Simulation summary

transition-state theory on ωB97M-V//r²SCAN+rVV10 predicts that tetrakis(dimethylamido)hafnium adsorbed on a full inhibitor layer of (dimethylamino)trimethylsilane (bound by SiMe3(NMe2) → SiC3H9* + C2H6N*; 0.8 per nm²) on bare amorphous HfO₂ surface (lateral cell area: 1.19 nm²) (remark: not checked against measurements; one patch of a glass that a learned potential made; with estimated vibrations) has an Arrhenius activation energy E_a,des for desorption of the intact molecule, T = 250 °C of 2.27 eV, a lg(k_des/s⁻¹), molecular desorption, T = 150 °C of -1.4, a lg(k_des/s⁻¹), molecular desorption, T = 250 °C of 3.8 and a lg(k_des/s⁻¹), molecular desorption, T = 350 °C of 7.3. transition-state theory on r²SCAN+rVV10 predicts that HCl adsorbed on a full inhibitor layer of acetic acid (bound by AcOH + OH* → C2H3O2* + H2O; 0.7 per nm²) on SiOCH model surface of methylated a-SiO₂ (2.8 Si-CH₃/nm², 1.4 OH/nm²) (lateral cell area: 1.45 nm²) (remark: this method missed its lab check on layers' densities and losses; one patch of a glass that a learned potential made; the slab may have a lower form) has an Arrhenius activation energy E_a,des for desorption of the intact molecule, T = 250 °C of 0.30 eV, a log10(ν_des / s⁻¹) for desorption of the intact molecule at 250 °C of 14.7, a lg(k_des/s⁻¹), molecular desorption, T = 150 °C of 11.1, a lg(k_des/s⁻¹), molecular desorption, T = 250 °C of 11.8, a lg(k_des/s⁻¹), molecular desorption, T = 350 °C of 12.2 and a lg(k_des/s⁻¹), molecular desorption, T = 450 °C of 12.5. optB88-vdW//r²SCAN+rVV10 predicts that the reaction Si(OH)(OtBu)3 → Si(OH)(OtBu)2* + OtBu* (Si(OH)(OtBu)3 = tris(tert-butoxy)(hydroxy)silane) at a full inhibitor layer of aniline (bound by aniline → C6H6N* + ½ H2; 1.9 per nm²) on pristine Ru(0001) (lateral cell area: 1.57 nm²) (remark: not checked against measurements; from a constrained structure, not a true saddle; the inhibitors move aside, over an unknown barrier) has an energy of the transition state with respect to the separated reactants of 2.11 eV, a ΔE‡ (from the adsorbed state) of 3.83 eV and a ΔE_TS, inhibited minus uninhibited surface, each at its best site of 3.11 eV. transition-state theory on rev-vdW-DF2//r²SCAN+rVV10 predicts that the reaction [C4H7O]* + Mo(cht)(CO)3 → [C4H7O]Mo(cht)(CO)2* + CO (Mo(cht)(CO)3 = tricarbonyl(cycloheptatriene)molybdenum) at a full inhibitor layer of butanal (bound by butanal → C4H7O* + ½ H2; 4.0 per nm²), less one molecule per cell, on bare W(110) (1.48 nm² cell, gas at 10 Pa) (remark: not checked against measurements; a spectator ligand has slipped on or left its metal; an unconfirmed saddle; the separated products may be too high; with estimated vibrations) has a log10 of the site-normalized net reaction rate in s⁻¹ at 150 °C, with competing channels neglected of -10.7, a log10 of the site-normalized net reaction rate in s⁻¹ at 250 °C, with competing channels neglected of -6.2 and a log10 of the site-normalized net reaction rate in s⁻¹ at 350 °C, with competing channels neglected of -3.1. RPBE//r²SCAN+rVV10 predicts that the reaction Ru(acac)2(CO)2 → C12H13O6Ru* + H* (by C-H scission; Ru(acac)2(CO)2 = bis(acetylacetonato)dicarbonylruthenium) on pristine Cu(111) (lateral cell area: 1.48 nm²) (remark: not checked against measurements) has an E(adsorbed products) − E(separated reactants), with the surface annealed of 2.62 eV. transition-state theory on rev-vdW-DF2//r²SCAN+rVV10 predicts that the reaction [C4H7O]* + Mo(CO)6 → [C4H7O]Mo(CO)5* + CO at a full inhibitor layer of butanal (bound by butanal → C4H7O* + ½ H2; 5.6 per nm²), less one molecule per cell, on clean TiN(100) surface (1.78 nm² periodic slab, gas held at 10 Pa) (remark: not checked against measurements; an unconfirmed saddle; with estimated vibrations) has an Arrhenius parameter E_a for the rate constant from the adsorbed state at 250 °C of 2.14 eV, a lg(k/s⁻¹) for the reaction starting from the adsorbed state, 250 °C of -10.0, a log10 k_r (reverse reaction, k_r in s⁻¹) at 250 °C of 11.0 and a log10 of the reaction probability per impingement at T = 250 °C of -24.2. transition-state theory on optB88-vdW//r²SCAN+rVV10 gives the reaction Ru(EtCp)2 → C14H17Ru* + H* (by C-H scission, on the surface's metal atoms; Ru(EtCp)2 = bis(ethylcyclopentadienyl)ruthenium) at a full inhibitor layer of aniline (bound by aniline → C6H6N* + ½ H2; 3.9 per nm²), less one molecule per cell, on Mo(110), with half a layer of O in threefold hollows (2×1) (1.82 nm² cell, gas at 10 Pa) (remark: not checked against measurements; with estimated vibrations) an Arrhenius parameter E_a for the rate constant from the adsorbed state at 250 °C of 1.42 eV, a lg(k/s⁻¹) for the reaction starting from the adsorbed state, 250 °C of -0.2, a log10 k_r (reverse reaction, k_r in s⁻¹) at 250 °C of 6.9 and a log10 of the reaction probability per impingement at T = 250 °C of -10.1. r²SCAN+rVV10 predicts that H2 adsorbed on amorphous Al₂O₃ at an OH density of 7.2 nm⁻², with the O-Ru(C₅H₅)* product of RuCp2 + O-H* → O-Ru(C₅H₅)* + CpH (lateral cell area: 1.11 nm²) (remark: a bond of the adsorbed molecule is much longer than in the gas; one patch of a glass that a learned potential made; the slab has a lower form) has a closest H···Ru contact, H of the molecule to Ru of the surface of 1.68 Å, a Δd/d_0 of the molecule's most elongated H-H bond upon adsorption of 20 % and an adsorbate net charge from Bader analysis of -0.05 e. optB88-vdW//r²SCAN+rVV10 gives the reaction C4H12NSi* → CH3* + C3H9NSi* at a full inhibitor layer of bis(dimethylamino)dimethylsilane (bound by SiMe2(NMe2)2 → SiC4H12N* + C2H6N*; 1.3 per nm²) on uncovered cubic TaN(100) in a distorted form (lateral cell area: 1.54 nm²) (remark: r2SCAN+rVV10 missed its lab check on layers' densities and losses; a structure isn't fully relaxed; its electronic state is in doubt; the ideal slab's distortion is peculiar to this cell) an energy barrier to reaction of 1.55 eV. transition-state theory on optB88-vdW//r²SCAN+rVV10 gives the reaction O-H* + MoO2Cl2 → O-MoO2Cl* + HCl at a full inhibitor layer of ethanol (bound by EtOH + OH* → C2H5O* + H2O; 3.4 per nm²), less one molecule per cell, on amorphous MoO₃ with an OH density of 4.1 nm⁻², as a model of native Mo oxide (1.46 nm² periodic slab, gas held at 10 Pa) (remark: not checked against measurements; from a constrained structure, not a true saddle; one patch of a glass that a learned potential made; with estimated vibrations) a lg(k/s⁻¹) for the reaction starting from the adsorbed state, 400 °C of 7.6. r²SCAN+rVV10 gives the reaction Mo(CO)2(NO)* + H2 → MoH(CO)2(NO)* + H* (with that H on an atom that held the fragment) on β-Si3N4(0001) with 6.0 OH and 6.0 NH per nm², carrying the product of O-H* + Mo(MeCp)(CO)2(NO) → O-Mo(CO)2(NO)* + MeCpH (1.50 nm² cell) (remark: the precursor's own reaction is doubtful; the slab has a lower form) a Bader charge of the reacting N atom at the transition state of -1.84 e and a Bader charge of the reacting Mo atom at the transition state of 1.67 e.